Simulation summary

Within DFT-HSE06, the (Mg_{Al}–V_{O}) defect complex in rhombohedral LaAlO3 [R-3c, no. 167] (lowest formation energy configuration for each q) (remark: rough, as the host's stress is far from linear; not checked against measurements) is found to have a relaxation volume (charge 0) of 4.7 Å³.
The solute W on the (0001) surface of Ru [P63/mmc] (unreconstructed, with the B step (close-packed, with a triangular microfacet), on the vicinal (01-19) surface with terraces 10.5 Å wide on average, between A and B steps in turn, one W per 8.1 Å of step, with W in place of a step-edge Ru atom) was studied in RPBE on rescaled PBEsol geometries, where its magnetic moment of W equals 0.0 μB.
Within LAK on r2SCAN geometries, an O atom (bonded to 4 In; to 3 In without the defect; 3.82 Å from the defect) at interstitial H (charge -1; as a hydroxyl; nearest metals Zn at 2.6 Å, Zn at 2.6 Å, In at 2.7 Å, In at 2.7 Å and Zn at 3.0 Å) in amorphous oxide of In and Zn in the atomic ratio 1:1 (remark: such values missed their lab check; a learned potential made the glass; it may ionize in a larger cell; metals trap two of the electrons, and in HSE06 such forms are almost never as stable as charge +1; includes a lasting rearrangement of the glass) is found to have a quadrupole coupling C_Q of ¹⁷O of 3.90 MHz.
The Ru_{i} defect in α-Al2O3 [R-3c, no. 167] (charge +1, spin 1/2, about Ci symmetry, nucleus: Al with 6 O at 1.82 to 1.99 Å, 3.73 Å from the atom with the most spin, mean of 2 alike) was studied in DD-PBE0 on HSE06 geometries (remark: the isotropic part lacks core polarization), where its isotropic ²⁷Al hyperfine coupling a equals 8.18 MHz and its axial ²⁷Al hyperfine coupling b (A∥ = a + 2b) equals 1.01 MHz.
Within r2SCAN+rVV10, a short-circuited metal-insulator-metal stack (metal: Ir(111), insulator: wurtzite Ga0.67Sc0.33N(0001)) (fcc iridium constrained to the film's in-plane cell, ordered alloy 8 cationic layers thick with minority cations along zigzag chains, one domain, sharp interfaces, polarization directed away from the electrode next to the first layer) (remark: not checked against measurements) is found to have an out-of-plane polar cation-anion offset in cation plane 1 of 0.58 Å, an out-of-plane polar cation-anion offset in cation plane 2 of 0.59 Å, an out-of-plane polar cation-anion offset in cation plane 3 of 0.59 Å, an out-of-plane polar cation-anion offset in cation plane 4 of 0.59 Å, an out-of-plane polar cation-anion offset in cation plane 5 of 0.59 Å and an out-of-plane polar cation-anion offset in cation plane 6 of 0.59 Å.
Within RPBE//rev-vdW-DF2, SiBrI3 on ZrSi2(021) (axes c < a < b), Si termination (remark: the same calculation in rev-vdW-DF2 missed its lab check; an adsorbed state has a lower form, perhaps behind a barrier; some starts fell apart, so it may be short-lived) is found to have an adsorption energy (negative if bound) of 0.60 eV and a formation energy (against HBr(g), SiH4(g), HI(g) and H2(g)) of -1.79 eV.
CO on AlN(10-10) where each outermost Al holds one OH and each outermost N holds one H (intact molecule, surface coverage 1.08 nm^-2) was studied in r2SCAN+rVV10 (remark: the surface is metastable, as it has a lower form), where its deformation energy of the surface equals 0.01 eV, its deformation energy of the adsorbate equals 0.00 eV, its interaction energy of the deformed adsorbate and surface equals -0.21 eV, its nonlocal dispersion term of the adsorption energy equals -0.11 eV, its zero-point energy change on adsorption equals 0.02 eV and its highest harmonic wavenumber of the adsorbate equals 2191 cm-1.
the elementary step Al(CH3)3Cl* + * → Al(CH3)2Cl* + CH3* on Mo(321) was studied in optB88-vdW//rev-vdW-DF2 (remark: the same calculation in rev-vdW-DF2 missed its lab check; no saddle, as the path falls straight to the products; further bonds break past the saddle), where its energy of the proposed path's top above the adsorbed reactant equals 0.05 eV.
Within PBEsol on r2SCAN geometries, La migration by the vacancy mechanism in TaN [P-62m] (on Ta's site, paired with a vacancy of Ta) (remark: not checked against measurements; a structure wasn't relaxed in its final electronic state; activation energies built on it missed their lab check) is found to have a migration barrier (along [001]) of 5.51 eV, a upper bound on the migration barrier (in all three dimensions) of 5.97 eV and a top of the highest hop in which the guest moves (above the lowest guest-vacancy pair) of 4.84 eV.
Within r2SCAN ΔSCF on r2SCAN+rVV10 geometries, a Si atom (in Cl5Si2; bonded to 3 Cl and Si) of the adsorbed product of the step O-H* + Si2Cl6 → O-Si(SiCl3)Cl2* + HCl (SiCl3 = trichlorosilyl) on hydroxylated m-HfO2(001) slab with 7.6 bridge-bonded OH per nm² of surface (adsorbed at an areal density of 0.95/nm²) (remark: its lab check passed, but had no case like this; the product may have lower forms) is found to have a core-level Si 2p3/2 binding energy (from the vacuum level of the adsorbate-free surface, calibrated to one measured line) of 107.09 eV.
Within r2SCAN molecular dynamics, the S primary knock-on atom (PKA) in WS2 (2H polytype, 3-fold W-coordinated, 150-atom supercell at 0 K, r2SCAN+rVV10 lattice constants, recoil along [-0.18 -0.82 1 0.12], 50° from the nearest bond direction, impact parameter 0.8 Å to the W atom 3.9 Å ahead) (remark: not checked against measurements; from the kinematics of one head-on collision with a free atom) is found to have a minimum H ion energy to give the threshold recoil (for any lasting damage) of 96.4 eV, a minimum He ion energy to give the threshold recoil (for any lasting damage) of 28.9 eV, a minimum B ion energy to give the threshold recoil (for any lasting damage) of 15.1 eV, a minimum F ion energy to give the threshold recoil (for any lasting damage) of 12.2 eV, a minimum Ar ion energy to give the threshold recoil (for any lasting damage) of 11.5 eV and a minimum As ion energy to give the threshold recoil (for any lasting damage) of 13.6 eV.
N trapped at a vacancy of Nb in NbAl3 [I4/mmm] was studied in PBEsol on rescaled r2SCAN geometries (remark: not checked against measurements), where its log10 of the vacancies per host atom needed to trap half of the N (100 °C) equals -17.0, its log10 of the vacancies per host atom needed to trap half of the N (400 °C) equals -9.7 and its log10 of the vacancies per host atom needed to trap half of the N (800 °C) equals -6.4.
Within r2SCAN+rVV10, SiHCl3 adsorbed on the clean Ta(110) surface (intact molecule, surface coverage 0.81 nm^-2) (remark: at best metastable, as a reacted form is lower in r2SCAN+rVV10) is found to have a shortest bond from adsorbate Cl to surface Ta of 2.95 Å, a largest change in Si-Cl bond length on adsorption of 0.014 Å and a largest change in Si-H bond length on adsorption of 0.001 Å.
The W_{Si} defect in zinc-blende SiGe (an ordered alloy, charge 0, spin 1, about Td symmetry, nucleus: Ge with 3 Si at 2.40 Å and 1 W at 2.49 Å, 2.49 Å from the atom with the most spin, mean of 4 alike) was studied in PBEsol on HSE06 geometries, where its net spin on the atom (in its Voronoi cell) equals 0.027 electrons.
An O atom (bonded to 3 In and 1 Ga; 2.34 Å from the defect) at interstitial H (charge -1; as H on metal; nearest metals In at 1.8 Å, In at 1.9 Å, In at 2.7 Å, In at 3.0 Å and Zn at 3.2 Å) in amorphous In-Ga-Zn oxide (In:Ga:Zn = 3:2:1) was studied in HSE06 on r2SCAN geometries (remark: such values missed their lab check; a learned potential made the glass; usually not the lowest form at this charge), where its quadrupole coupling C_Q of ¹⁷O equals 2.74 MHz.
The reaction Si-N + HCl → Si-Cl + H-N of one molecule with one Si-N bond in hydrogenated amorphous silicon carbonitride (a-SiCN:H, 21 at.% H, Si46N32C26H28 cell) (lowest value found among bonds of this type) was studied in r2SCAN+rVV10 (remark: barely checked against measurements; the glass is a bond-switching model; this glass's gap and easiest reactions may be those of defects; probably about 0.2 eV too low, to judge by coupled cluster on molecules; the molecule may have easier ways to react; the attacked bond doesn't fully break), where its transition-state energy (relative to the free gas and the empty glass) equals -0.42 eV.
The C_{Cd} defect in sphalerite-type CdTe was studied in DFT-HSE06 (remark: a charge may not be stable), where its zero phonon line (electron capture at charge +1) equals 0.91 eV, its relaxation energy (electron capture at charge +1) equals 0.28 eV, its mean phonon energy (electron capture at charge +1) equals 16 meV, its lower bound on the Huang Rhys factor (electron capture at charge +1) equals 17.6, its classical barrier to nonradiative capture (electron capture at charge +1) equals 0.35 eV and its emission peak if radiative (electron capture at charge +1) equals 0.63 eV.
the reaction Pt(CH2CHCH2)2* → Pt(CH2CHCH2)* + CH2CHCH2* on Si-terminated PtSi(011) (axes b < a < c) precovered with 15.8 Si per nm² (1.58 nm² cell) was studied in r2SCAN+rVV10//rev-vdW-DF2 (remark: the same calculation in rev-vdW-DF2 missed its lab check on clean surfaces' barriers; the surface itself rearranges; the barrier may be far too high, as the path may not begin at the reactant's lowest pose; the search may have missed a lower arrangement of the layer), where its activation barrier from the adsorbed reactant equals 0.89 eV.
C_1 on Al(110) was studied in DFT-PBEsol (remark: the same calculation in r2SCAN+rVV10 missed its lab check on barriers), where its hopping diffusion barrier in the easiest direction equals 0.565 eV and its hopping diffusion barrier in the second easiest direction equals 0.729 eV.
N2H4 adsorbed on the clean Cu(100) surface (intact molecule, surface coverage 0.99 nm^-2) was studied in r2SCAN+rVV10, where its net Bader charge on the adsorbate equals 0.10 e and its work function change on adsorption equals -1.32 eV.
An O atom (bonded to 4 In; 2.78 Å from the defect) at an O vacancy holding two H (charge 0; as two H on metals; the missing O was bonded to 2 In and 1 Zn; nearest metals Zn at 2.0 Å, In at 2.2 Å, In at 2.5 Å, Zn at 2.7 Å and In at 3.5 Å) in amorphous oxide of In and Zn in the atomic ratio 5:1 was studied in LAK on r2SCAN geometries (remark: such values missed their lab check; a learned potential made the glass; includes a lasting rearrangement of the glass), where its quadrupole coupling C_Q of ¹⁷O equals 1.99 MHz.
The band of the O-H stretch of weakly hydrogen-bonded OH bonded to Si (the 2nd highest in wavenumber of 3 such; one mode per cell) at the reacting site after the step Zr-O-H* + HfCl4 → Zr-O-HfCl3* + HCl (earlier: ZrCl4 binds at O-H and loses Cl as HCl, then H2O replaces the grafted group's Cl with OH, releasing HCl (three times)) on OH-terminated α-cristobalite SiO2(101) with 4.9 single Si-OH groups per nm² (computational cell 1.6 nm² in area) was studied in DFT-PBEsol (remark: not checked against measurements; the product may have lower forms), where its infrared intensity (per cell, field normal to the surface) equals 220 km/mol.
A Cl atom (in Cl2MoO; bonded to Mo, and to Ti of the surface; Cl-Mo 2.44 Å, Cl-surface Ti 2.58 Å) of reacted MoOCl4 (split into Cl2Mo (on Si and Ti), O (on Si and Ti) and 2 × Cl (on Ti)) on bare C54-phase TiSi2(001) (adsorbed at an areal density of 0.64/nm²) was studied in PBEsol ΔSCF on r2SCAN+rVV10 geometries (remark: not checked against measurements; the thin slab distorts; the surface is metastable, as it has a lower form; other products may be lower), where its core-level Cl 2p3/2 binding-energy shift (relative to Cl bonded to Mo in gaseous MoOCl4, after adding the adsorbate-free surface's work function) equals -3.56 eV.
the aqueous cleavage of the Ti-N bond of Ti(OOH)(OH)2-NHTi(OH)3 (a cluster model of titanium nitride in peroxide) by H2O2 (keeping its O-O bond) (3 further explicit waters, etchant at 1 mol/L, a path on which the metal first binds the new group) was studied in LC-ωPBE-D3(BJ)/SMD//B3LYP-D4 (remark: this method missed its lab check; the vibrations don't confirm a saddle; the metal has fewer neighbors than in many solids, so may react far more easily than its film; the metal may hold too few waters; ωB97M-V's barriers on metals are below measured ones; forms with a further bridge, which can be much lower, were left out), where its log10 of the Eyring rate per bond in s⁻¹ (25 °C, 1 mol/L of etchant) equals 3.0.
Within harmonic transition-state theory on RPBE//rev-vdW-DF2, the reaction Hf(HN(CH3)2)(N(CH3)2)(NH2)(Cp)* → Hf(N(CH3)2)(NH2)(Cp)* + HN(CH3)2* on Hf/N-terminated HfN(100) (remark: the barrier may be far too high, as the path may not begin at the reactant's lowest pose; no saddle, as the path falls straight to the products) is found to have a log10 of the forward rate constant in s⁻¹ (200 °C) of 12.3, a log10 of the forward rate constant in s⁻¹ (300 °C) of 12.5, a log10 of the forward rate constant in s⁻¹ (400 °C) of 12.7 and a log10 of the backward rate constant in s⁻¹ (300 °C, per site at unit coverages) of 2.1.
a Ga dangling bond (backed by three N) with added Br near the interface of Si3N4 on the polar faces of GaN (0.6 Å into the GaN from interface 1, the Ga face, (0001), of GaN against Si3N4) was studied in DFT-HSE06 (remark: one site in one model; shallow levels aren't counted; a lower structure may be missing; the passivant also bonds to other atoms; the carrier is trapped on other atoms nearby), where its stable charge with the Fermi level at the VBM of GaN equals 1 e and its stable charge with the Fermi level at the CBM of GaN equals 0.00 e.
free-standing pentagonal PdS2 ML with F on one S site was studied in DFT-HSE06 (remark: such values missed their lab check), where its transition level above valence band (+1/0) equals -0.32 eV, its transition level below conduction band (+1/0) equals 2.51 eV, its transition level relative to the vacuum level (+1/0) equals -6.53 eV, its transition level above valence band (0/-1) equals 1.79 eV, its transition level below conduction band (0/-1) equals 0.40 eV and its transition level relative to the vacuum level (0/-1) equals -4.42 eV.
S on Si's site next to interstitial F in diamond cubic Si [Fd-3m] (charge 0, spin 1/2, about Cs symmetry, nucleus: Si with 1 S at 2.31 Å and 3 Si at 2.33 to 2.36 Å, 3.96 Å from the atom with the most spin) was studied in DFT-HSE06 (remark: probably depends on the cell's size; sensitive to the k-mesh; the isotropic part lacks core polarization), where its isotropic ²⁹Si hyperfine coupling a equals -7.23 MHz and its axial ²⁹Si hyperfine coupling b (A∥ = a + 2b) equals -5.57 MHz.
Sn segregated at the Σ9 (114)[1-10] symmetric tilt grain boundary in fcc Ir (solute swapped for an Ir atom 0.6 Å from the plane of the boundary, one per 1.25 nm² of boundary area) was studied in DFT-r2SCAN (remark: this method missed its lab check), where its segregation energy from a substitutional site in bulk Ir (negative if bound) equals -0.85 eV.
Within DFT-r2SCAN, interstitial O near the interfaces of the HfO2/SiO2 stack on Si(001) (0.1 Å into the amorphous SiO2 from interface 2, the first interface of SiO2 with HfO2, bonded to 1 Hf + 1 O + 1 Si at charge 0, bonded to 1 Hf + 1 Si at charge -2, Fermi level at the VBM of Si, against O2 molecules) (remark: one site in one model; its depth differs with its charge; not checked against measurements) is found to have a formation energy (charge -1) of 0.06 eV.
Within HSE06-D3(BJ)//r2SCAN+rVV10, the etch step (*N)SiF3 + HF(g) + H2O(g) → *NH + H2O(g) + SiF4(g) (HF breaking the last Si-N back bond, with H2O as the proton's relay; once the site has reacted with 2 HF) on a-Si3N4 with 4.3 NH2/nm² and 4.3 NH/nm² (reacting Si initially has nearest neighbors F at 1.57, 1.58 and 1.59 Å and N at 1.68 Å and loses its bond to the one at 1.68 Å, 1.16 nm² cell) (remark: one patch of a glass that a learned potential made; one site of one small amorphous model; the reference surface relaxed to a lower form; the surface is metastable, as it has a lower form) is found to have a calculated gap of the thin slab with its surface states (before the step) of 4.86 eV, a highest occupied level of the slab (before the step, relative to vacuum) of -5.76 eV and a lowest unoccupied level of the slab (before the step, relative to vacuum) of -0.90 eV.
The reaction Ni* + 2 F* + 2 HI(g) → Ni vacancy + NiI2(g) + 2 HF(g) at a top Ni atom (originally bonded to 5 F) on (110) NiF2 (periodic surface cell, 1.20 nm² in area) was studied in r2SCAN+rVV10 (remark: this method missed its lab check on which materials etch), where its overall reaction energy per atom removed equals 4.00 eV.